Calculated properties

Crystal & System & Theory & Remark & Result \\
\hline
bimolecular oxidative-addition reaction between Rh(CH$_2$CHCH$_2$)(CO)$_2$(g) and SiHCl$_3$(g) producing RhH(CH$_2$CHCH$_2$)(SiCl$_3$)(CO)$_2$(g) & - & ωB97X-D3(BJ) & a species has a lower, rearranged form & Hirshfeld charge on Rh in the product 0.23 e \\
3H-decorated Si vacancy near the Si$_2$N$_2$O/Si(001) interface & z = 3.5 Å into Si, with z = 0 at interface 1 & hybrid DFT (HSE06) & one site in one model; a broken-symmetry spin state; an unsure charge correction; not checked against measurements & E$_b$ relative to 3 free H atoms (positive if bound), at fixed charge q = +1 11.06 eV; dissociation energy into 3 free H atoms, Fermi level at the VBM of Si 11.26 eV; E$_b$ relative to 3 isolated H atoms (E$_b$ > 0 if bound), E$_F$ at midgap of Si 10.57 eV \\
α-Al$_2$O$_3$ & Ni interstitial, net spin moment: 1 μB for charge +1, 0 μB for charge 0 & hybrid DFT (HSE06) & such energies were too low in their lab check & vertical excitation energy from the defect level to the CBM, initial charge state 0 4.22 eV; vertical PL energy, valence band hole captured by the defect at q = 0 3.90 eV \\
Ni substitution for Si at the (112)[1$\bar{1}$0] symmetric tilt GB in C11b-type MoSi$_2$ & areal solute density 1/0.82 nm⁻² & RPBE & not checked against measurements & Rice-Wang change in work of separation per solute atom, solute at its most stable site on either fracture surface (negative if embrittling) 0.28 eV \\